Simulation summary

Q: What does HSE06 give for substitutional bromine on the sulfur site (BrS) (site 3 of 3) in rubidium silver sulfide (Rb2Ag4S3) (space group C2/m) (1 in 12) (remark: doubtful: it includes the strain energy of another functional's geometry)?
A: The ΔE_sub is 0.15 eV.

Q: What does r2SCAN give for indium antimonide (In3Sb2) (space group P-3m1)?
A: The near-Fermi-level density of states (DOS, window half-width ≈ 0.2 eV) is 0.335 states/eV per atom.

Task: estimate the HSE06 result for a neutral missing cobalt atom (VCo) (11-fold site) in calcium cobalt antimonide (CaCo6Sb4) (space group P-6m2) (33-atom cell).
Answer: near-Fermi-level density of states (DOS, window half-width ≈ 0.4 eV) 0.212 states/eV per atom, spin polarization around the Fermi energy 41.73 %, total spin magnetic moment of the cell 27 Bohr magnetons and largest atomic spin magnetic moment 1.922 Bohr magnetons

Q: What does HSE06 give for SrAuBi (space group P-6m2) (remark: doubtful: it includes the strain energy of another functional's geometry)?
A: The heat of formation is -0.77 eV/atom.

Task: estimate the PBEsol0 result for the neutral cadmium self-interstitial (Cd_i) in strontium cadmium oxide (Sr2CdO3) (space group Imm2) (30-atom cell).
Answer: theoretical largest energy gap near the Fermi level 2.055 eV and theoretical HOMO-LUMO gap 2.055 eV

Q: What does PBEsol give for a (110) slab of AgAl3 intermetallic (space group P4/nmm) (6.1 Å film)?
A: The surface energy γ is 1.12 J/m^2.

Task: estimate the PBEsol result for Ba3Sr3Ca intermetallic (space group P6_3/m).
Answer: elastic tensor component C33 26.19 GPa, elastic tensor component C44 6.40 GPa, Poisson's ratio from the Hill-averaged bulk and shear moduli 0.255, longitudinal wave velocity of the polycrystalline aggregate 2.445 km/s, isotropic aggregate V_S 1.402 km/s and θ_D from elastic constants 123.6 K

Task: estimate the HISS result for barium aluminum gallium oxide (BaAl2Ga2O7) (space group P6_3/m).
Answer: bulk elastic modulus 172 GPa

Task: estimate the r²SCAN+D3(BJ) result for a (100) slab of Y3Pd2 intermetallic (space group P4/mbm) (7.7 Å film).
Answer: surface energy γ 1.47 J/m^2

Task: estimate the PET-OMat-S (machine-learned potential) result for Fe substituting for Ta in L12 TaCo3 (space group Pm-3m) (1 in 8).
Answer: ΔE_sub 1.64 eV

Q: What does HSE12s give for the (110) surface of Sc2HfIn3 (space group P4/mmm) (6.7 Å film) (remark: doubtful: it includes the strain energy of another functional's geometry)?
A: The surface energy γ is 1.15 J/m^2.

Q: What does MS-PBEl give for a (100) slab of Na4OI2 (space group I4/mmm) (9.3 Å film) (remark: doubtful: it includes the strain energy of another functional's geometry)?
A: The surface energy γ is 0.21 J/m^2.

Task: estimate the PBEsol result for substitutional tantalum on the yttrium site (TaY) in yttrium orthoaluminate (YAlO3) (space group Pnma) (1 in 8).
Answer: ΔE_sub 6.82 eV

Q: What does HSE06 give for substitutional germanium on the gold site (GeAu) in TiAu4 intermetallic (space group C2/m) (1 in 24)?
A: The near-Fermi-level density of states (DOS, window half-width ≈ 0.4 eV) is 0.400 states/eV per atom.

Q: What does r²SCAN+rVV10 give for substitutional mercury on the antimony site (HgSb) in Sn2InSbTe5 (space group P2_1) (1 in 4)?
A: The ΔE_sub is 0.79 eV.

Q: What does PET-OMat-S (machine-learned potential) give for CaMg5Zn2 intermetallic (space group Immm) (remark: doubtful: it relaxed to a cell whose proportions differ from the given one's by over 8%)?
A: The bulk elastic modulus is 34 GPa.

Q: What does r2SCAN give for neutral rhodium on the indium site (RhIn) in Zr2Rh2In intermetallic (space group P4/mbm) (30-atom cell)?
A: The mean outward displacement of first-shell atoms from the defect site is -0.089 Å and the largest atomic shift in the host crystal is 0.228 Å.

Q: What does r2SCAN give for a slab model of the (11-20) surface of IrRhNi2Al4 intermetallic (about 8 Å thick ({110} on the underlying cubic axes))?
A: The electron work function is 4.93 eV.

Task: estimate the PBEsol result for Co6Pd intermetallic (space group R-3m).
Answer: a 2.516 Å and unit cell dimension c 42.69 Å

Task: estimate the LDA result for tantalum nickel germanide (TaNi2Ge3) (space group P4/mmm).
Answer: theoretical electronic band gap 0.00 eV

Q: What does HSEsol give for a (100) slab of hafnium iridium germanide (HfIrGe) (space group Pnma) (12.9 Å film)?
A: The near-Fermi-level density of states (DOS, window half-width ≈ 0.2 eV) is 0.242 states/eV per atom.

Q: What does HISS+SOC give for a (11-20) slab of barium calcium arsenide (BaCaAs2) (space group P-6m2) (14.2 Å film) (remark: doubtful: it includes the strain energy of another functional's geometry)?
A: The surface energy γ is 0.81 J/m^2.

Q: What does HSE06 give for S substituting for O (site 4 of 4) in CsBiNb2O7 (space group Pmc21) (3.57% S)?
A: The a is 11.56 Å, the b-axis lattice constant is 5.520 Å, the unit cell dimension c is 5.615 Å, the average distance from the dopant site to its 2 nearest neighbors is 2.379 Å and the relative change in volume per atom is 3.671 %.

Q: What does HISS give for a neutral Ag-on-Sn antisite (site 1 of 3) in Sr2Ag3AlSn4 (space group P-4m2) (30-atom cell)?
A: The near-Fermi-level density of states (DOS, window half-width ≈ 0.4 eV) is 0.237 states/eV per atom.

Q: What does optPBE-vdW give for a (110) slab of Rh5Pd intermetallic (space group P4/mmm) (7.6 Å film)?
A: The near-Fermi-level density of states (DOS, window half-width ≈ 0.2 eV) is 1.886 states/eV per atom.

Q: What does PBEsol give for substitutional tantalum on the niobium site (TaNb) (site 3 of 7) in Ti3Nb13 intermetallic (space group Amm2) (1 in 26)?
A: The near-Fermi-level density of states (DOS, window half-width ≈ 0.4 eV) is 1.485 states/eV per atom.

Task: estimate the PBEsol result for a (100) slab of MnFe5Ni6 intermetallic (space group C2/m) (18.2 Å film).
Answer: surface energy γ 2.56 J/m^2

Q: What does PBEsol give for a (010) slab of thallium gallium oxide (TlGaO2) (space group Ima2) (4.0 Å film)?
A: The IP is 5.47 eV.

Task: estimate the r²SCAN+D3(BJ) result for a sheet of LaAt3 (space group Cmcm) (2 layers).
Answer: cleaving energy 0.25 J/m^2

Q: What does HISS give for SnSi5 (space group P1)?
A: The theoretical largest energy gap near the Fermi level is 0.897 eV and the theoretical HOMO-LUMO gap is 0.897 eV.

Q: What does PBEsol give for nickel titanium oxide (NiTi2O5) (space group Cmcm)?
A: The largest atomic spin magnetic moment is 1.509 Bohr magnetons.

Q: What does optPBE-vdW give for a neutral missing palladium atom (VPd) (site 1 of 3) in yttrium palladium zinc silicide (Y2Pd4ZnSi3) (space group P-4m2) (30-atom cell, from the pure elements) (remark: doubtful: it includes the strain energy of another functional's geometry)?
A: The defect formation energy is 1.86 eV.